Computed values

With PBEsol ΔSCF on r2SCAN+rVV10 geometries, we obtain for a surface N atom (bonded to H and Si, and to Hf of the adsorbate; 0.1 Å above the adsorbate-free surface's top heavy atom; one of 2 alike) beside the adsorbed product of the step N-H* + N-Hf(NEtMe)3* → (N)2Hf(NEtMe)2* + HNEtMe (earlier: Hf(NEtMe)4 binds at N-H and loses NEtMe as HNEtMe) on β-Si3N4(0001) (6.0 NH2/nm², 6.0 NH/nm²) (at a coverage of 0.67/nm²) (remark: its lab check passed, but had no case like this; the product may have lower forms) a core-level N 1s binding energy (from the vacuum level of the adsorbate-free surface, calibrated to one measured line) of 400.67 eV and a core-level N 1s binding-energy shift (relative to the substrate's own line) of 0.12 eV.
Calculations on an N atom (in Cl3H3MoN2; bonded to H, N and Mo) of the adsorbed product of the step O-MoCl4* + N2H4 → O-MoCl3(NHNH2)* + HCl (earlier: MoCl5 binds at O-H and loses Cl as HCl) on α-cristobalite SiO2(101) surface with 4.9 single silanol groups per nm² (at a coverage of 0.61/nm²) with PBEsol ΔSCF on r2SCAN+rVV10 geometries (remark: its lab check passed, but had no case like this; the product may have lower forms) yield a core-level N 1s binding energy (from the vacuum level of the adsorbate-free surface, calibrated to one measured line) of 405.78 eV.